Crystal & Theory & Remark & Result \\
\hline
LaScO3/LaYO3 interface on PbZrO3(001) & a dielectric-dependent hybrid + spin-orbit coupling & this method failed a lab check: barrier for electrons & band offset CBM(second layer) − CBM(first layer) 0.681 eV \\
Rb2Te(110) [Fm-3m] with a NiAl(110) [Pm-3m] overlayer, lattice match 2 & r2SCAN+rVV10 & this method failed a lab check: work of separation & separation work 0.620 J/m2 \\